HSE06 ΔSCF on r²SCAN+rVV10 geometries gives a Si atom (in a molecule with no bond to the surface; bonded to 2 O and 2 C) of intact adsorbed SiMe2(OMe)2 on (101)-oriented α-cristobalite SiO2 with a single-silanol surface concentration of 4.9 × 10¹⁴ cm⁻² (adsorbed at a surface density of 0.61 × 10¹⁴ per cm²) (remark: not checked against measurements) a core-level Si 2p3/2 binding-energy shift (relative to Si bonded to 2 O and 2 C in gaseous SiMe2(OMe)2) of 0.57 eV.

r²SCAN ΔSCF on r²SCAN+rVV10 geometries predicts that a Si atom (bonded to 3 Cl, and to Cu of the surface) of intact adsorbed SiCl3 on clean Cu(111) surface (adsorbed at a surface density of 1.14 × 10¹⁴ per cm²) (remark: not checked against measurements) has a XPS chemical shift of Si 2p3/2 vs. Si bonded to 4 H in SiH4(g) (adsorbate-free surface work function added) of -0.70 eV, a Si 2p3/2 binding-energy shift excluding final-state relaxation, with the pre-adsorption surface work function added (reference: Si bonded to 4 H in gas-phase SiH4) of 2.82 eV and a final-state (FS) term of the Si 2p3/2 CLS (ref. Si bound to 4 H in SiH4 gas, adsorbate-free surface WF added) of -3.52 eV.